Within r2SCAN+rVV10, a Pca2_1 HfO2 (101) slab in vacuum (8 cation layers) (c-axis polarization, NH-for-O substitution on both sides of the slab (3 per side, cell area 36 Å²)) (remark: not checked against measurements; includes the effect of the field from its faces' net charge; it may have no barrier to the lower form; only metastable) is found to have a half the slab's total excess 2D stress along the 5.01 Å lattice vector (tensile positive) of -3.51 N/m, an excess stress per surface transverse to the 5.01 Å cell edge (positive values tensile) of 3.02 N/m and a per-face excess shear stress magnitude along the 5.01 Å cell vector of 0.63 N/m.